Calculated properties

With HSE06, we obtain for an N dangling bond backed by two Si and one Ga, with the N replaced by O, near the Si3N4/polar Al0.25Ga0.75N interfaces (1.1 Å inside a-Si3N4, from interface 1, the metal face (0001) of Al0.25Ga0.75N against Si3N4) (remark: one site in one model) a total spin magnetization in charge state 0 of 0.00 Bohr magnetons, a nearest-neighbor distance of the O atom, to Si, charge state 0 of 1.760 Å and an IAO partial charge on O (charge state 0) of -0.82 e. Calculations on Si substituting for C close to the interface between SiO2 and 4H-SiC(1-100) (distance to interface 2 = 0.2 Å, in a-SiO2, nearest neighbors 1 × O, 3 × Si) with HSE06 (remark: one site in one model) yield a total spin magnetization in charge state -1 of 1 Bohr magnetons, a nearest-neighbor distance of the Si atom, to O, charge state -1 of 1.698 Å, an IAO partial charge on Si (charge state -1) of 0.20 e and a Hirshfeld spin population of the most spin-polarized atom, Si, charge state -1 of 0.26 Bohr magnetons. With HSE06, we obtain for carbon substituting for oxygen together with added hydrogen near the amorphous HfO2/amorphous In3GaZn2O8 interface (at a depth of 6.4 Å in amorphous In3GaZn2O8 from interface 2) (remark: one site in one model) a total spin magnetization in charge state +4 of 1 Bohr magnetons and a Hirshfeld spin population of the most spin-polarized atom, C, charge state +4 of 0.43 Bohr magnetons. Calculations on the Ge-Ge + O complex at a regular bond near the GeO2/Ge(001) interface (d_int = 1.1 Å (in Ge, from interface #1)) with HSE06 (remark: one site in one model) yield a total spin magnetization in charge state 0 of 0.00 Bohr magnetons, a nearest-neighbor distance of the O atom, to Ge, charge state 0 of 1.769 Å and an IAO partial charge on O (charge state 0) of -0.85 e. With HSE06, we obtain for V_O + H near the interface of a-La2O3 on a-SiO2 (at a depth of 0.3 Å in amorphous SiO2 from interface 1) (remark: one site in one model; its depth differs with its charge) a total spin magnetization in charge state -1 of 0.00 Bohr magnetons, a nearest-neighbor distance of the H atom, to Si, charge state -1 of 1.551 Å and an IAO partial charge on H (charge state -1) of -0.17 e. With HSE06, we obtain for V_O + N near the interface of a-Al2O3 on a-InGaZnO4 (at a depth of 6.6 Å in amorphous InGaZnO4 from interface 2) (remark: one site in one model; its depth differs with its charge) a total spin magnetization in charge state +2 of 1 Bohr magnetons, a nearest-neighbor distance of the N atom, to O, charge state +2 of 1.342 Å, an IAO partial charge on N (charge state +2) of -0.36 e and a Hirshfeld spin population of the most spin-polarized atom, N, charge state +2 of 0.60 Bohr magnetons. With HSE06, we obtain for a Ga vacancy near the SiO2/Al0.25Ga0.75N interface, polar faces (site 5.8 Å inside Al0.25Ga0.75N from interface 1, where the metal face (0001) of Al0.25Ga0.75N meets SiO2, with 4 N nearest neighbours) (remark: one site in one model) a total spin magnetization in charge state -1 of 2 Bohr magnetons, a shortest N-N distance across the vacancy in charge state -1 of 3.54 Å and a Hirshfeld spin population of the most spin-polarized atom, N, charge state -1 of 0.76 Bohr magnetons. With HSE06, we obtain for V_O + N near the interface of a-HfO2 on a-SiO2 (at a depth of 5.5 Å in amorphous HfO2 from interface 1) (remark: one site in one model) a total spin magnetization in charge state +2 of 1 Bohr magnetons, a nearest-neighbor distance of the N atom, to O, charge state +2 of 1.302 Å, an IAO partial charge on N (charge state +2) of -0.35 e and a Hirshfeld spin population of the most spin-polarized atom, O, charge state +2 of 0.42 Bohr magnetons. Calculations on the oxygen vacancy (V_O) close to the interface of SnO(001) with amorphous Al2O3 (4.9 Å deep in the a-Al2O3 layer measured from interface 2, bonded to 3 Al) with HSE06+D3(BJ) (remark: one site in one model) yield a total spin magnetization in charge state +2 of 0.00 Bohr magnetons and a shortest Al-Al distance across the vacancy in charge state +2 of 3.25 Å. With HSE06, we obtain for Ru-for-Te substitution in a freestanding 2H-phase MoTe2 monolayer (remark: such sites, shapes and spins missed their lab check) an overall spin moment when the charge is +1 of 3 Bohr magnetons, a nearest-neighbor Ru–Mo distance in charge state +1 of 2.55 Å, a Bader charge on Ru (q = +1) of -0.08 e, an overall spin moment when the charge is 0 of 0.0 Bohr magnetons, a nearest-neighbor Ru–Mo distance in charge state 0 of 2.33 Å and a Bader charge on Ru (q = 0) of -0.35 e. Calculations on free-standing 2H-WSe2 monolayer containing Si_W beside V_Se with HSE06 (remark: such sites, shapes and spins missed their lab check) yield an overall spin moment when the charge is -1 of 1 Bohr magnetons, a nearest-neighbor Si–Se distance in charge state -1 of 2.37 Å, a Bader charge on Si (q = -1) of 1.72 e, an overall spin moment when the charge is -2 of 0.0 Bohr magnetons, a nearest-neighbor Si–Se distance in charge state -2 of 2.38 Å and a Bader charge on Si (q = -2) of 1.59 e. Calculations on near-interface W_Si in the Si4O5N2/Si(001) system (distance to interface 2 = 1.4 Å, in a-Si4O5N2, nearest neighbors 1 × N, 3 × O) with HSE06 (remark: one site in one model; its rebonding leaves an atom further out short of a bond) yield a total spin magnetization in charge state -2 of 2 Bohr magnetons, a nearest-neighbor distance of the W atom, to O, charge state -2 of 1.903 Å, an IAO partial charge on W (charge state -2) of 1.31 e and a Hirshfeld spin population of the most spin-polarized atom, W, charge state -2 of 1.42 Bohr magnetons.